First-principles data

With LDA, we obtain for Ru9Ir5 (space group P3m1) a D(E) averaged from about 0.4 eV below to about 0.4 eV above E_F of 0.888 states/eV per atom.

Calculations on a neutral Zn vacancy (5-fold site) in Ca2Ag4Zn3Al (space group P-4m2) (30-atom cell) with r2SCAN yield a D(E) averaged from about 0.4 eV below to about 0.4 eV above E_F of 0.416 states/eV per atom.

Calculations on FrCs3H4O4 (space group P1) with r2SCAN (remark: doubtful) yield a hole effective mass (harmonic mean over directions) of 2.471 m0.

With PBEsol, we obtain for a Ga substitutional on Al (site 1 of 3) in CuAl5 (space group P4/mmm) (sublattice concentration 1/20) a D(E) averaged from about 0.4 eV below to about 0.4 eV above E_F of 0.344 states/eV per atom.

With r2SCAN+D3(BJ)-ATM, we obtain for the (110) face of PdAsO4 (space group I41md) (9.2 Å thick film) a surface energy σ of 0.50 J/m2.

Calculations on Cs2PdS2 (space group Immm) with r2SCAN+SOC yield a calculated direct gap E_g,dir of 1.658 eV.

Calculations on YNb2B6 (space group P6/mmm) with PBEsol yield a K_0 of 255 GPa.

With r2SCAN, we obtain for C substituting for N in Zn4P6N12Se (space group I-43m) (1 in 24) a lattice parameter a of 8.244 Å, a doped-site bond distance d_avg, averaged over the 2 nearest neighbours of 1.732 Å and a per-atom volume change ΔV/V_0 of 0.664 %.

With SCAN+rVV10, we obtain for a neutral Al antisite on the Ir site in Ir2Al3 (space group P-3m1) (45-atom supercell) a D(E) averaged from about 0.4 eV below to about 0.4 eV above E_F of 0.448 states/eV per atom.

With r2SCAN, we obtain for the (110) face of Ca5Ag (space group P4/mmm) (8.0 Å thick film) a work function Φ of 2.80 eV.

Calculations on the (100) face of ordered CdSe0.4Te0.6 (space group Imm2) (9.0 Å thick film) with HSE06 yield a surface energy σ of 0.25 J/m2.

Calculations on the (100) face of BaAgSF (space group P4/nmm) (4.2 Å thick film) with BEEF-vdW yield an electron affinity of 3.35 eV.

Calculations on the (100) face of InSb2Se (space group P-1) (8.0 Å thick film) with LDA (remark: doubtful: it includes the strain energy of another functional's geometry) yield a surface energy σ of 0.52 J/m2.

Calculations on a Ga substitutional on Ge in GeO2 (space group Pnma) (sublattice concentration 1/8) with DD-r2SCANH yield a M_tot per cell of 1 Bohr magnetons.

Calculations on a Sb substitutional on Pb in HPb2PF10 (space group P-1) (sublattice concentration 1/4) with r2SCAN yield a M_tot per cell of 1 Bohr magnetons.

Calculations on the (100) face of Ca2SnO4 (space group Pbam) (11.5 Å thick film) with SG4 (remark: doubtful: it includes the strain energy of another functional's geometry) yield a surface energy σ of 1.55 J/m2.